According to DFT (PBE), IrRhErSi$_{2}$ (P4/nmm, no. 129) has a shear modulus of 56.8 GPa and a Young's modulus of 154 GPa.
At the DFT (r2SCAN) level, AgPdScSi$_{2}$ (I$\bar{4}$m2, no. 119) (treated as non-magnetic) shows a formation energy of -0.54 eV per atom.